{"formula": "HfZrN2", "sg": "P-6m2", "xc": "LDA", "volume [Å³/atom]": 11}
{"formula": "Nd2Fe4Al3C3", "sg": "Cmcm", "xc": "PBE", "energy of formation [eV/atom]": -0.2}
{"formula": "In2GaPAs2", "sg": "Immm", "case": "at p = 4 GPa", "xc": "PBEsol", "density of states within about 0.2 eV of the Fermi level [states/eV per atom]": 0.503}
{"formula": "MgFe3O2F6", "sg": "P21/c", "xc": "r2SCAN", "net moment [μB/atom]": 0.0}